DFT results

Task: estimate the HSEsol result for BiSc7In8Se16 (C2/m).
Answer: volume 25.1 A^3/atom

Task: estimate the r2SCAN meta-GGA result for La2URu2 (P4/mbm, No. 127).
Answer: volume 23.2 A^3/atom

Q: What does r2SCAN meta-GGA give for cubic ScF<sub>2</sub> (Fm-3m, No. 225) (treated as non-magnetic)?
A: The volume is 11.8 A^3/atom.

Task: estimate the r2SCAN meta-GGA result for TiFeNi14 (P4/mmm).
Answer: volume 10.8 A^3/atom